## ordered Sn0.2Si0.8C (space group No. 156), neutral Si on the Sn site, 40-atom cell, from the pure elements
PET-MAD-S 1.6 (machine-learned potential) results
formation energy E_f: -3.2 eV